crystal, symmetry, method, result
tetragonal C1 Cr2 La1 Si2, #123, r²SCAN, "electrons per atom (filled shells, La 5d) 2.3; electrons per atom (filled shells, La 4f) 0.2; band centre from the Fermi level (filled shells, La 4f) -2.11 eV; electrons per atom (filled shells, Cr 3d) 5.1; band centre from the Fermi level (filled shells, Cr 3d) -2.63 eV; electrons per atom (filled shells, Si 3p) 2.8"
Ir2Zn5Ga, Immm, r²SCAN, "electrons per atom (filled shells, Ga 4p) 2.5; band centre from the Fermi level (filled shells, Ga 4p) -4.35 eV"
Rb3RuF6, P-1, r²SCAN, "electrons per atom (filled shells, Rb 4p) 6.0; band centre from the valence band top (filled shells, Rb 4p) -10.96 eV; electrons per atom (filled shells, Ru 4d) 6.0; band centre from the valence band top (filled shells, Ru 4d) -2.30 eV; electrons per atom (filled shells, F 2p) 5.7; band centre from the valence band top (filled shells, F 2p) -5.14 eV"
Ba2Zn2B6O13, P-1, r²SCAN, "electrons per atom (filled shells, Ba 5p) 5.9; band centre from the valence band top (filled shells, Ba 5p) -10.69 eV; electrons per atom (filled shells, Zn 3d) 9.9; band centre from the valence band top (filled shells, Zn 3d) -3.93 eV; electrons per atom (filled shells, B 2p) 1.1; band centre from the valence band top (filled shells, B 2p) -5.14 eV"
V2W7, P-3m1, r²SCAN, "electrons per atom (filled shells, V 3d) 3.9; band centre from the Fermi level (filled shells, V 3d) -1.85 eV; electrons per atom (filled shells, W 5d) 5.0; band centre from the Fermi level (filled shells, W 5d) -2.78 eV"
hexagonal Mo1 Nb3 S6, #182, r²SCAN, "electrons per atom (filled shells, Nb 4d) 4.2; band centre from the Fermi level (filled shells, Nb 4d) -3.70 eV; electrons per atom (filled shells, Mo 4d) 5.2; band centre from the Fermi level (filled shells, Mo 4d) -3.08 eV; electrons per atom (filled shells, S 3p) 4.4; band centre from the Fermi level (filled shells, S 3p) -4.75 eV"
trigonal Gd1 O4 Rb2 Y1, #164, r²SCAN, "electrons per atom (filled shells, Rb 4p) 5.9; band centre from the valence band top (filled shells, Rb 4p) -10.15 eV; electrons per atom (filled shells, Gd 5d) 1.3; band centre from the valence band top (filled shells, Gd 5d) -1.75 eV; electrons per atom (filled shells, Gd 4f) 7.1; band centre from the valence band top (filled shells, Gd 4f) -1.96 eV"
monoclinic C6H4Cl2CuN2S, #11, r2SCAN+rVV10, "electrons per atom (filled shells, Cu 3d) 9.3; band centre from the valence band top (filled shells, Cu 3d) -2.32 eV; electrons per atom (filled shells, C 2p) 2.8; band centre from the valence band top (filled shells, C 2p) -5.00 eV; electrons per atom (filled shells, N 2p) 3.6; band centre from the valence band top (filled shells, N 2p) -5.32 eV"
tetragonal Ag1 Al1 Au2 Sr1, #119, r²SCAN, "electrons per atom (filled shells, Ag 4d) 9.8; band centre from the Fermi level (filled shells, Ag 4d) -4.90 eV; electrons per atom (filled shells, Au 5d) 9.7; band centre from the Fermi level (filled shells, Au 5d) -4.86 eV; electrons per atom (filled shells, Al 3p) 2.5; band centre from the Fermi level (filled shells, Al 3p) -3.15 eV"
cubic As1 Ni1 O6 Sr2, #225, r2SCAN+U, "electrons per atom (filled shells, O 2p) 5.1; band centre from the Fermi level (filled shells, O 2p) -2.30 eV"
triclinic F7 Os1 Pb1, #2, r2SCAN+rVV10, "electrons per atom (filled shells, F 2p) 5.5; band centre from the valence band top (filled shells, F 2p) -3.85 eV"
monoclinic Ca1 Ir1 O6 Sr2, #14, r²SCAN, "electrons per atom (filled shells, Ir 5d) 6.0; band centre from the valence band top (filled shells, Ir 5d) -5.07 eV; electrons per atom (filled shells, O 2p) 5.1; band centre from the valence band top (filled shells, O 2p) -2.57 eV"
MnSb3(PO4)4, Pm, r2SCAN+U, "electrons per atom (filled shells, P 3p) 1.1; band centre from the Fermi level (filled shells, P 3p) -6.35 eV; electrons per atom (filled shells, O 2p) 5.0; band centre from the Fermi level (filled shells, O 2p) -4.23 eV"
triclinic Ba1 Br8 Hg1 Sn2, #2, r2SCAN+rVV10, "electrons per atom (filled shells, Sn 5p) 1.5; electrons per atom (filled shells, Br 4p) 5.5; band centre from the valence band top (filled shells, Br 4p) -2.08 eV"
monoclinic Mo2 Nb1 Ta6, #12, r²SCAN, "electrons per atom (filled shells, Ta 5d) 4.0; band centre from the Fermi level (filled shells, Ta 5d) -1.92 eV; electrons per atom (filled shells, Nb 4d) 4.2; band centre from the Fermi level (filled shells, Nb 4d) -1.92 eV; electrons per atom (filled shells, Mo 4d) 5.4; band centre from the Fermi level (filled shells, Mo 4d) -2.00 eV"
orthorhombic Bi1 Mg2 O6 V1, #62, r²SCAN, "electrons per atom (filled shells, Bi 6s) 1.7; band centre from the valence band top (filled shells, Bi 6s) -7.87 eV; electrons per atom (filled shells, Bi 6p) 1.4; band centre from the valence band top (filled shells, Bi 6p) -2.84 eV; electrons per atom (filled shells, V 3d) 3.0; band centre from the valence band top (filled shells, V 3d) -3.20 eV"
tetragonal La1 Rh4 Sn3 Sr2, #115, r²SCAN, "electrons per atom (filled shells, La 5d) 2.3; band centre from the Fermi level (filled shells, La 5d) -2.57 eV; electrons per atom (filled shells, La 4f) 0.3; band centre from the Fermi level (filled shells, La 4f) -1.93 eV; electrons per atom (filled shells, Rh 4d) 8.5; band centre from the Fermi level (filled shells, Rh 4d) -2.33 eV"
Sr3Ni2Ge4, C2/m, r²SCAN, "electrons per atom (filled shells, Ni 3d) 9.0; band centre from the Fermi level (filled shells, Ni 3d) -1.66 eV; electrons per atom (filled shells, Ge 4s) 1.5; band centre from the Fermi level (filled shells, Ge 4s) -8.48 eV; electrons per atom (filled shells, Ge 4p) 3.4; band centre from the Fermi level (filled shells, Ge 4p) -2.42 eV"
tetragonal Hf4 Ir1 Pd1, #124, r²SCAN, "electrons per atom (filled shells, Hf 5d) 3.0; band centre from the Fermi level (filled shells, Hf 5d) -1.93 eV; electrons per atom (filled shells, Ir 5d) 7.9; band centre from the Fermi level (filled shells, Ir 5d) -3.64 eV; electrons per atom (filled shells, Pd 4d) 9.1; band centre from the Fermi level (filled shells, Pd 4d) -4.13 eV"
hexagonal Al5 Ba1 Sn1 Sr4, #187, r²SCAN, "electrons per atom (filled shells, Ba 5p) 6.0; band centre from the Fermi level (filled shells, Ba 5p) -13.53 eV; electrons per atom (filled shells, Al 3p) 2.6; band centre from the Fermi level (filled shells, Al 3p) -2.25 eV; electrons per atom (filled shells, Sn 5s) 1.7; band centre from the Fermi level (filled shells, Sn 5s) -6.46 eV"
orthorhombic Ag1 Ga5 Y6, #65, r²SCAN, "electrons per atom (filled shells, Y 4d) 2.1; band centre from the Fermi level (filled shells, Y 4d) -2.14 eV; electrons per atom (filled shells, Ag 4d) 9.7; band centre from the Fermi level (filled shells, Ag 4d) -5.13 eV; electrons per atom (filled shells, Ga 4s) 1.2; band centre from the Fermi level (filled shells, Ga 4s) -6.38 eV"
monoclinic Hf2 N6 Nb1 Sc3, #12, r²SCAN, "electrons per atom (filled shells, N 2p) 4.2; band centre from the Fermi level (filled shells, N 2p) -4.95 eV"
monoclinic Al1 Cu1 La3, #12, r²SCAN, "electrons per atom (filled shells, La 5d) 2.3; band centre from the Fermi level (filled shells, La 5d) -1.34 eV; electrons per atom (filled shells, La 4f) 0.1; band centre from the Fermi level (filled shells, La 4f) -1.08 eV; electrons per atom (filled shells, Cu 3d) 9.7; band centre from the Fermi level (filled shells, Cu 3d) -3.22 eV"
hexagonal Ga3 Ni2 Y1, #191, r²SCAN, "electrons per atom (filled shells, Ga 4p) 2.4; band centre from the Fermi level (filled shells, Ga 4p) -3.75 eV"
orthorhombic Cu1 Rh2 V1, #59, r²SCAN, "electrons per atom (filled shells, V 3d) 3.8; band centre from the Fermi level (filled shells, V 3d) -2.62 eV; electrons per atom (filled shells, Rh 4d) 8.3; band centre from the Fermi level (filled shells, Rh 4d) -3.21 eV; electrons per atom (filled shells, Cu 3d) 9.7; band centre from the Fermi level (filled shells, Cu 3d) -3.03 eV"
tetragonal Ga3 La1 Pd1, #119, r²SCAN, "electrons per atom (filled shells, La 5d) 2.1; band centre from the Fermi level (filled shells, La 5d) -2.20 eV; electrons per atom (filled shells, La 4f) 0.1; band centre from the Fermi level (filled shells, La 4f) -1.72 eV; electrons per atom (filled shells, Pd 4d) 9.3; band centre from the Fermi level (filled shells, Pd 4d) -3.08 eV"
Ti8Cu3Zn, P4/mmm, r²SCAN, "electrons per atom (filled shells, Ti 3d) 3.0; band centre from the Fermi level (filled shells, Ti 3d) -1.49 eV; electrons per atom (filled shells, Cu 3d) 9.7; band centre from the Fermi level (filled shells, Cu 3d) -3.58 eV; electrons per atom (filled shells, Zn 3d) 9.9; band centre from the Fermi level (filled shells, Zn 3d) -7.41 eV"
K3GdSi2O7, P63/mcm, r²SCAN, "electrons per atom (filled shells, Si 3p) 0.9; band centre from the valence band top (filled shells, Si 3p) -3.66 eV; electrons per atom (filled shells, O 2p) 5.1; band centre from the valence band top (filled shells, O 2p) -2.10 eV"
monoclinic Ba3 Pd2 Sb4, #12, r2SCAN+rVV10, "electrons per atom (filled shells, Sb 5p) 4.0; band centre from the Fermi level (filled shells, Sb 5p) -2.50 eV"
LaRh6Sb4, P-6m2, r²SCAN, "electrons per atom (filled shells, Sb 5s) 1.5; band centre from the Fermi level (filled shells, Sb 5s) -10.59 eV; electrons per atom (filled shells, Sb 5p) 3.2; band centre from the Fermi level (filled shells, Sb 5p) -4.50 eV"
orthorhombic Ge6 Ta2 W1, #21, r²SCAN, "electrons per atom (filled shells, Ge 4p) 2.7; band centre from the Fermi level (filled shells, Ge 4p) -4.72 eV"
tetragonal Fe1 Pd6 Sc1, #123, r²SCAN, "electrons per atom (filled shells, Sc 3d) 1.7; band centre from the Fermi level (filled shells, Sc 3d) -2.61 eV; electrons per atom (filled shells, Fe 3d) 6.3; band centre from the Fermi level (filled shells, Fe 3d) -4.05 eV; electrons per atom (filled shells, Pd 4d) 9.3; band centre from the Fermi level (filled shells, Pd 4d) -2.81 eV"